Computed values

| Formula | Space group | Method | Remark | E_f [eV per atom] | experiment |
|---|---|---|---|---|---|
| YCu2Ga2 | P4/nmm | r²SCAN+SOC | - | -0.50 | - |
| SiO2 (silicon dioxide) | P1, no. 1 | r²SCAN | - | -3.01 | SiO2 (α quartz, P3121): formation enthalpy = -911 kJ/mol (298.15 K) |
| RbBeF3 | P212121 | r²SCAN+D3(BJ) | - | -3.39 | - |
| Cd2GeSiP4 | I-4, no. 82 | PBEsol | - | -0.15 | - |
| CuCdHgAlSe4 | I-4, no. 82 | TM | - | -0.43 | - |
| Mg-Au-Zn compound MgAuZn2 | I-4m2, no. 119 | r²SCAN+SOC | doubtful: it includes the strain energy of another functional's geometry | -0.26 | - |
| Mn-Ga compound MnGa3 | P4_2/mnm, no. 136 | MACE-MPA-0 (machine-learned potential) | - | -0.20 | - |
| Ca2Sn2AsP | P4mm, no. 99 | OFR2 | doubtful: it includes the strain energy of another functional's geometry | -0.79 | - |
| Ag2Ga2SO3 | C2, no. 5 | SevenNet-l3i5 (machine-learned potential) | - | -0.99 | - |
| SnSi3CGe3 | Pmm2, no. 25 | OFR2 | doubtful: it includes the strain energy of another functional's geometry | 0.24 | - |
| chalcopyrite copper indium selenide | - | TM | doubtful: it includes the strain energy of another functional's geometry | -0.35 | formation enthalpy = -200 kJ/mol |
| Nb4Se3S3 | Pm | LDA | doubtful: it includes the strain energy of another functional's geometry | -1.10 | - |
| copper cobalt bromide (Cu2CoBr4) | I-42m, no. 121 | PBEsol | - | -0.37 | - |
| tantalum aluminum sulfide (Ta4AlS8) | F-43m, no. 216 | r²SCAN-L | doubtful: it includes the strain energy of another functional's geometry | -1.19 | - |
| Sr2GaGeN | P2_1/m, no. 11 | PBEsol | - | -0.73 | - |
| Ca-Sc-Pd compound CaSc2Pd2 | P4/mbm, no. 127 | r²SCAN+SOC | doubtful: it includes the strain energy of another functional's geometry | -0.65 | - |
| TiVC | I-4m2 | MACE-MPA-0 (machine-learned potential) | - | -0.52 | - |
| Nb5Cr | Cmmm | r²SCAN+rVV10 | - | 0.10 | - |
| Au-Sn compound Au8Sn | I4/mmm, no. 139 | HSE06 | doubtful: it includes the strain energy of another functional's geometry | -0.01 | - |
| TaNb2WS2O6 | Cm, no. 8 | rev-vdW-DF2 | - | -2.04 | - |
| SrMg2F6 | P-31m | HSE06 | doubtful: it includes the strain energy of another functional's geometry | -3.83 | - |
| scandium orthoaluminate perovskite | - | r²SCAN+D3(BJ)-ATM | - | -3.62 | - |
| francium scandium silver chloride (Fr2ScAgCl6) | Fm-3m, no. 225 | r²SCAN | - | -2.09 | - |
| Cu3Sc2AlSiSe8 | P-4 | MS2 | doubtful: it includes the strain energy of another functional's geometry | -0.76 | - |